First-principles data

[DFT (r2SCAN)] rhombohedral BaPdCdGa (R3m): volume = 26.5 Å³/atom
[HSEsol] rhombohedral Na3MnH6 (R-3): magnetic moment = 0.20 μB/atom
[PET-MAD-S 1.6 (machine-learned potential)] rhombohedral ZnGeN2 (R3m): elastic constant C44 = 78.61 GPa, Poisson's ratio (Hill average) = 0.266, longitudinal speed of sound in a polycrystal = 6.812 km/s, transverse speed of sound in a polycrystal = 3.846 km/s, elastic Debye temperature = 563.8 K
[DFT (r2SCAN)] BAl4As5 (I-4): hole mass (harmonic mean over directions) = 0.252 m_e
[rVV10] orthorhombic NbPt2 (Immm), ε_biax = +1.6% in the (001) plane, all other strains zero: density of states within about 0.2 eV of the Fermi level = 0.652 states/eV per atom, mean Fermi velocity = 5.391 10⁵ m/s, energy relative to the unstrained cell = 13.34 meV/atom, mean in-plane stress, positive in tension = 7.856 GPa
[DFT (PBEsol)] tetragonal Au6Ag (P4/mmm): formation energy = 0.06 eV/atom
[PET-OMat-S (machine-learned potential)] Ba3Hf2O7 (I4/mmm), +1.5% biaxial strain in the (100) plane: volume = 16.5 Å³/atom
[DFT-LDA] tetragonal LaAuAl3 (I4mm): density of states within about 0.2 eV of the Fermi level = 0.261 states/eV per atom